Calculated properties

| compound | symmetry | method | bulk modulus [GPa] |
|---|---|---|---|
| SrCaPCl | P4/mmm | WC | 44 |